Computed values

We ran a dielectric-dependent hybrid + spin-orbit coupling on the LaInO$_{3}$–BaZrO$_{3}$ heterointerface, pseudomorphic on LaInO$_{3}$(001) (remark: this method failed a lab check: barrier for electrons) and found that its conduction band offset ΔE$_{c}$ (positive if lower in LaInO$_{3}$) is -0.00355 eV. We ran HSE06 + spin-orbit coupling on the In$_{0.4375}$Al$_{0.0625}$Ga$_{0.5}$As–GaAs heterointerface, pseudomorphic on GaAs(001) and found that its conduction band offset ΔE$_{c}$ (positive if lower in In$_{0.4375}$Al$_{0.0625}$Ga$_{0.5}$As) is 0.252 eV, its valence band offset ΔE$_{v}$ (positive if lower in GaAs) is 0.130 eV, its calculated bandgap of In$_{0.4375}$Al$_{0.0625}$Ga$_{0.5}$As is 0.922 eV and its calculated bandgap of GaAs is 1.30 eV. We ran HSE06 + spin-orbit coupling on the CdSe–Mg$_{0.4375}$Cd$_{0.5625}$Se heterointerface, pseudomorphic on Zn$_{0.125}$Cd$_{0.875}$Se(001) and found that its conduction band offset ΔE$_{c}$ (positive if lower in CdSe) is 0.502 eV, its valence band offset ΔE$_{v}$ (positive if lower in Mg0.4375Cd0.5625Se) is 0.330 eV, its calculated bandgap of CdSe is 1.37 eV and its calculated bandgap of Mg0.4375Cd0.5625Se is 2.21 eV. We ran a dielectric-dependent hybrid + spin-orbit coupling on the SrGeO$_{3}$–BiGaO$_{3}$ heterointerface, pseudomorphic on SrTiO$_{3}$(001) (remark: this method failed a lab check: barrier for electrons) and found that its conduction band offset ΔE$_{c}$ (positive if lower in SrGeO$_{3}$) is 1.99 eV. We ran HSE06 + spin-orbit coupling on the GaP–GaAs heterointerface, pseudomorphic on GaAs$_{0.125}$P$_{0.875}$(001) and found that its conduction band offset ΔE$_{c}$ (positive if lower in GaP) is -0.00199 eV, its valence band offset ΔE$_{v}$ (positive if lower in GaAs) is -0.680 eV, its calculated bandgap of GaP is 2.15 eV and its calculated bandgap of GaAs is 1.47 eV. When the SrZrO$_{3}$–BaTiO$_{3}$ heterointerface, pseudomorphic on SrZrO$_{3}$(001) is calculated with a dielectric-dependent hybrid + spin-orbit coupling (remark: this method failed a lab check: barrier for electrons), the conduction band offset ΔE$_{c}$ (positive if lower in SrZrO$_{3}$) is -1.95 eV. We ran a dielectric-dependent hybrid + spin-orbit coupling on BaTiO3/Ba0.5Pb0.5TiO3 on Ba0.5Pb0.5TiO3(001) (remark: this method failed a lab check: barrier for electrons) and found that its conduction band offset ΔE$_{c}$ (positive if lower in BaTiO$_{3}$) is 0.0331 eV. We ran HSE06 + spin-orbit coupling on the GaAs–In$_{0.5625}$Al$_{0.3125}$Ga$_{0.125}$P heterointerface, pseudomorphic on In$_{0.625}$Al$_{0.375}$P(001) and found that its conduction band offset ΔE$_{c}$ (positive if lower in GaAs) is 0.375 eV, its valence band offset ΔE$_{v}$ (positive if lower in In$_{0.5625}$Al$_{0.3125}$Ga$_{0.125}$P) is 0.651 eV, its calculated bandgap of GaAs is 1.11 eV and its calculated bandgap of In$_{0.5625}$Al$_{0.3125}$Ga$_{0.125}$P is 2.14 eV. We ran HSE06 + spin-orbit coupling on the Al$_{0.875}$Ga$_{0.125}$As$_{0.625}$Sb$_{0.375}$–Ga$_{0.125}$Al$_{0.875}$Sb heterointerface, pseudomorphic on In$_{0.6875}$Ga$_{0.3125}$As(001) and found that its conduction band offset ΔE$_{c}$ (positive if lower in Al$_{0.875}$Ga$_{0.125}$As$_{0.625}$Sb$_{0.375}$) is 0.149 eV, its valence band offset ΔE$_{v}$ (positive if lower in Ga0.125Al0.875Sb) is -0.433 eV, its calculated bandgap of Al$_{0.875}$Ga$_{0.125}$As$_{0.625}$Sb$_{0.375}$ is 1.42 eV and its calculated bandgap of Ga0.125Al0.875Sb is 1.14 eV. We ran HSE06 + spin-orbit coupling on the Al$_{0.75}$Ga$_{0.25}$As$_{0.6875}$P$_{0.3125}$–Al$_{0.1875}$Ga$_{0.8125}$As$_{0.1875}$P$_{0.8125}$ heterointerface, pseudomorphic on GaAs(001) and found that its conduction band offset ΔE$_{c}$ (positive if lower in Al$_{0.75}$Ga$_{0.25}$As$_{0.6875}$P$_{0.3125}$) is -0.00595 eV, its valence band offset ΔE$_{v}$ (positive if lower in Al$_{0.1875}$Ga$_{0.8125}$As$_{0.1875}$P$_{0.8125}$) is -0.196 eV, its calculated bandgap of Al$_{0.75}$Ga$_{0.25}$As$_{0.6875}$P$_{0.3125}$ is 1.91 eV and its calculated bandgap of Al$_{0.1875}$Ga$_{0.8125}$As$_{0.1875}$P$_{0.8125}$ is 1.71 eV. We ran HSE06 + spin-orbit coupling on the GaSb–Ga$_{0.875}$Al$_{0.125}$Sb heterointerface, pseudomorphic on GaAs$_{0.0625}$Sb$_{0.9375}$(001) and found that its conduction band offset ΔE$_{c}$ (positive if lower in GaSb) is 0.0667 eV, its valence band offset ΔE$_{v}$ (positive if lower in Ga0.875Al0.125Sb) is 0.0598 eV, its calculated bandgap of GaSb is 0.610 eV and its calculated bandgap of Ga0.875Al0.125Sb is 0.737 eV. When the Al$_{0.5625}$Ga$_{0.4375}$As$_{0.4375}$Sb$_{0.5625}$–In$_{0.1875}$Al$_{0.0625}$Ga$_{0.75}$As$_{0.5}$Sb$_{0.5}$ heterointerface, pseudomorphic on InP(001) is calculated with HSE06 + spin-orbit coupling, the conduction band offset ΔE$_{c}$ (positive if lower in Al$_{0.5625}$Ga$_{0.4375}$As$_{0.4375}$Sb$_{0.5625}$) is -0.579 eV, the valence band offset ΔE$_{v}$ (positive if lower in In$_{0.1875}$Al$_{0.0625}$Ga$_{0.75}$As$_{0.5}$Sb$_{0.5}$) is -0.217 eV, the calculated bandgap of Al$_{0.5625}$Ga$_{0.4375}$As$_{0.4375}$Sb$_{0.5625}$ is 1.45 eV and the calculated bandgap of In$_{0.1875}$Al$_{0.0625}$Ga$_{0.75}$As$_{0.5}$Sb$_{0.5}$ is 0.653 eV. When In0.625Ga0.375P/In0.875Ga0.125As0.125P0.875 on AlP0.4375Sb0.5625(001) is calculated with HSE06 + spin-orbit coupling, the conduction band offset ΔE$_{c}$ (positive if lower in In$_{0.625}$Ga$_{0.375}$P) is -0.160 eV, the valence band offset ΔE$_{v}$ (positive if lower in In$_{0.875}$Ga$_{0.125}$As$_{0.125}$P$_{0.875}$) is 0.0432 eV, the calculated bandgap of In$_{0.625}$Ga$_{0.375}$P is 1.40 eV and the calculated bandgap of In$_{0.875}$Ga$_{0.125}$As$_{0.125}$P$_{0.875}$ is 1.28 eV. We ran HSE06 + spin-orbit coupling on the In$_{0.6875}$Ga$_{0.3125}$As$_{0.875}$Sb$_{0.125}$–GaSb heterointerface, pseudomorphic on GaSb(001) and found that its conduction band offset ΔE$_{c}$ (positive if lower in In$_{0.6875}$Ga$_{0.3125}$As$_{0.875}$Sb$_{0.125}$) is 0.834 eV, its valence band offset ΔE$_{v}$ (positive if lower in GaSb) is -0.369 eV, its calculated bandgap of In$_{0.6875}$Ga$_{0.3125}$As$_{0.875}$Sb$_{0.125}$ is 0.124 eV and its calculated bandgap of GaSb is 0.589 eV. We ran HSE06 + spin-orbit coupling on the In$_{0.1875}$Al$_{0.125}$Ga$_{0.6875}$P–AlP$_{0.1875}$As$_{0.8125}$ heterointerface, pseudomorphic on GaAs(001) and found that its conduction band offset ΔE$_{c}$ (positive if lower in In$_{0.1875}$Al$_{0.125}$Ga$_{0.6875}$P) is -0.135 eV, its valence band offset ΔE$_{v}$ (positive if lower in AlP0.1875As0.8125) is 0.205 eV, its calculated bandgap of In$_{0.1875}$Al$_{0.125}$Ga$_{0.6875}$P is 1.89 eV and its calculated bandgap of AlP0.1875As0.8125 is 1.96 eV. When Hg0.1875Zn0.8125Se/ZnS0.25Se0.75 on GaAs(001) is calculated with HSE06 + spin-orbit coupling, the conduction band offset ΔE$_{c}$ (positive if lower in Hg$_{0.1875}$Zn$_{0.8125}$Se) is 0.516 eV, the valence band offset ΔE$_{v}$ (positive if lower in ZnS$_{0.25}$Se$_{0.75}$) is 0.248 eV, the calculated bandgap of Hg$_{0.1875}$Zn$_{0.8125}$Se is 1.66 eV and the calculated bandgap of ZnS$_{0.25}$Se$_{0.75}$ is 2.42 eV. We ran HSE06 + spin-orbit coupling on the In$_{0.5625}$Al$_{0.25}$Ga$_{0.1875}$As–InP heterointerface, pseudomorphic on InP(001) and found that its conduction band offset ΔE$_{c}$ (positive if lower in In$_{0.5625}$Al$_{0.25}$Ga$_{0.1875}$As) is 0.0805 eV, its valence band offset ΔE$_{v}$ (positive if lower in InP) is 0.322 eV, its calculated bandgap of In$_{0.5625}$Al$_{0.25}$Ga$_{0.1875}$As is 0.981 eV and its calculated bandgap of InP is 1.38 eV. We ran HSE06 + spin-orbit coupling on AlAs/AlP on GaAs0.4375P0.5625(110) and found that its conduction band offset ΔE$_{c}$ (positive if lower in AlAs) is -0.114 eV, its valence band offset ΔE$_{v}$ (positive if lower in AlP) is 0.647 eV, its calculated bandgap of AlAs is 1.65 eV and its calculated bandgap of AlP is 2.18 eV. We ran HSE06 + spin-orbit coupling on the GaP$_{0.375}$As$_{0.625}$–Al$_{0.25}$Ga$_{0.75}$As$_{0.375}$P$_{0.625}$ heterointerface, pseudomorphic on GaAs(001) and found that its conduction band offset ΔE$_{c}$ (positive if lower in GaP0.375As0.625) is -0.0398 eV, its valence band offset ΔE$_{v}$ (positive if lower in Al$_{0.25}$Ga$_{0.75}$As$_{0.375}$P$_{0.625}$) is 0.210 eV, its calculated bandgap of GaP0.375As0.625 is 1.61 eV and its calculated bandgap of Al$_{0.25}$Ga$_{0.75}$As$_{0.375}$P$_{0.625}$ is 1.78 eV. We ran a dielectric-dependent hybrid + spin-orbit coupling on the BaTiO$_{3}$–SrSnO$_{3}$ heterointerface, pseudomorphic on KTaO$_{3}$(001) (remark: this method failed a lab check: barrier for electrons) and found that its conduction band offset ΔE$_{c}$ (positive if lower in BaTiO$_{3}$) is 0.381 eV. When the LaScO$_{3}$–KSb$_{0.25}$Ta$_{0.75}$O$_{3}$ heterointerface, pseudomorphic on LaScO$_{3}$(001) is calculated with a dielectric-dependent hybrid + spin-orbit coupling (remark: this method failed a lab check: barrier for electrons), the conduction band offset ΔE$_{c}$ (positive if lower in LaScO$_{3}$) is -2.48 eV. We ran HSE06 + spin-orbit coupling on Ge0.875Sn0.125/Si0.09375Ge0.78125Sn0.125 on Ge0.9Sn0.1(001) and found that its conduction band offset ΔE$_{c}$ (positive if lower in Ge$_{0.875}$Sn$_{0.125}$) is 0.177 eV, its valence band offset ΔE$_{v}$ (positive if lower in Si$_{0.09375}$Ge$_{0.78125}$Sn$_{0.125}$) is 0.0838 eV, its calculated bandgap of Ge$_{0.875}$Sn$_{0.125}$ is 0.280 eV and its calculated bandgap of Si$_{0.09375}$Ge$_{0.78125}$Sn$_{0.125}$ is 0.542 eV. When In0.3125Ga0.6875As0.375P0.625/Ge0.875Sn0.125 on Ge(110) is calculated with HSE06 + spin-orbit coupling (remark: this method failed a lab check: barrier for electrons), the conduction band offset ΔE$_{c}$ (positive if lower in In$_{0.3125}$Ga$_{0.6875}$As$_{0.375}$P$_{0.625}$) is -0.282 eV. When GaAs0.6875P0.3125/Al0.1875Ga0.8125As on GaAs(001) is calculated with HSE06 + spin-orbit coupling, the conduction band offset ΔE$_{c}$ (positive if lower in GaAs$_{0.6875}$P$_{0.3125}$) is -0.0404 eV, the valence band offset ΔE$_{v}$ (positive if lower in Al$_{0.1875}$Ga$_{0.8125}$As) is 0.0248 eV, the calculated bandgap of GaAs$_{0.6875}$P$_{0.3125}$ is 1.55 eV and the calculated bandgap of Al$_{0.1875}$Ga$_{0.8125}$As is 1.53 eV.